r²SCAN run on amorphous InZnO_x (In/Zn = 1/5), Zn atom (bonded to 3 O and 1 H; to 3 O without the defect; 1.70 Å from the defect) at an O vacancy with one H 2.2 Å away (charge -1; as H on metal; the missing O was bonded to 4 Zn; the metals nearest to the vacant site are Zn at 1.6 Å, Zn at 1.6 Å, Zn at 1.9 Å, Zn at 2.3 Å and Zn at 3.4 Å) (remark: such values missed their lab check; a learned potential made the glass; it may ionize in a larger cell; metals trap two of the electrons, and in HSE06 such forms are almost never as stable as charge +1) finished: ⁶⁷Zn NMR quadrupolar coupling parameter C_Q = 33.5 MHz, asymmetry parameter of the nuclear quadrupole interaction = 0.36